First-principles data

At the r²SCAN+rVV10 level, monoclinic HfSiS₄(001) [C2/m, #12] shows an ionization potential of 6.89 eV.
At the r²SCAN+rVV10 level, rhombohedral RhO₂H(0001) [R3̄m, #166] shows an ionization potential of 3.90 eV.
According to r²SCAN+rVV10, triclinic WSe₃Cl(011) [P1̄, #2] has an ionization potential of 5.65 eV.
According to r²SCAN+rVV10, tetragonal KH₄F₅(101) [I4̄2m, #121] has an ionization potential of 9.83 eV.